DFT results

In$_{2}$Al$_{3}$YN$_{6}$ in P3m1, no. 156, point defect C$_{\mathrm{N}}$ (site 1 of 6), 1 in 24
functional: GGA-PBEsol
a-axis length: 3.122 Å
unit-cell edge length c: 15.30 Å
⟨d⟩ from the doped site to its 6 NNs: 2.231 Å
volume change per atom: 0.516 %

SnGe3S2Se6, sheet
functional: GGA-PBEsol
remark: doubtful
IP: 5.7 eV

orthorhombic PtSi in Pnma, (010) surface, 9.0 Å film
functional: r2SCAN meta-GGA
remark: doubtful: it includes the strain energy of another functional's geometry
surface formation energy: 1.6 J/m2

FeCl2 in R-3m, sheet, 1 layer
functional: MACE-MPA-0 (machine-learned potential)
remark: doubtful: it includes the strain energy of another functional's geometry
E$_{form}$: -0.8 eV per atom

AlTi$_{5}$SiC$_{3}$ in R3m, no. 160, neutral point defect V$_{\mathrm{C}}$ (site 1 of 3), 40-atom cell
functional: MS2
density of states within about 0.4 eV of the Fermi energy: 0.379 states/eV per atom

Zr4PtZn in C2/m, (100) surface, 10.7 Å film
functional: GGA-PBE
density of states within about 0.2 eV of the Fermi energy: 1.126 states/eV per atom

hafnon (hafnium silicate), point defect Zr$_{\mathrm{Hf}}$, 1 in 6
functional: SevenNet-l3i5+D3(BJ) (machine-learned potential)
substitution energy E$_{sub}$: 0.7 eV

Nb in Im-3m, (111) surface, 8.5 Å film
functional: GGA-PBEsol
density of states within about 0.2 eV of the Fermi energy: 1.294 states/eV per atom

NbZrF$_{6}$ in Fm$\bar{3}$m, no. 225, neutral point defect V$_{\mathrm{Nb}}$, 32-atom cell, from the pure elements
functional: r2SCAN meta-GGA
E$_{form}$: -2.3 eV

ordered Sc$_{0.25}$Ga$_{0.25}$Al$_{0.5}$N in P4mm, no. 99, (110)-oriented surface, 4.3 Å film
functional: r2SCAN meta-GGA
EA: 2.9 eV

TiSiC$_{2}$ in P3m1, no. 156, (11$\bar{2}$0)-oriented surface, 6.5 Å film
functional: GGA-PBE
EA: 3.4 eV

ordered Na$_{0.5}$Li$_{0.5}$GaTe$_{2}$ in I$\bar{4}$, no. 82, (100)-oriented surface, 13.5 Å film
functional: GGA-PBEsol
IP: 5.3 eV

Au in Fm-3m, (111) surface, 7.1 Å film
functional: PBE+D4
surface formation energy: 1.3 J/m2
lab value: Au (Fm-3m): mean surface energy = 1.37 J/m² (in ultra high vacuum or helium)

RuCuAl4 in I422, neutral Cu vacancy, 24-atom cell, from the pure elements
functional: r2SCAN meta-GGA
E$_{form}$: 1.1 eV

Hg4Te3S in P-43m
functional: SCAN
remark: doubtful: it includes the strain energy of another functional's geometry
E$_{form}$: -0.1 eV per atom

ordered ZnSe$_{0.25}$S$_{0.75}$ in P$\bar{4}$3m, no. 215, point defect In$_{\mathrm{Zn}}$, 1 in 16
functional: HSE06 hybrid DFT
theoretical width of the largest electronic gap close to E$_{F}$: 1.811 eV
theoretical occupied-unoccupied gap: 0.282 eV
net spin magnetic moment per cell: 1 Bohr magnetons
maximum local spin moment: 0.181 Bohr magnetons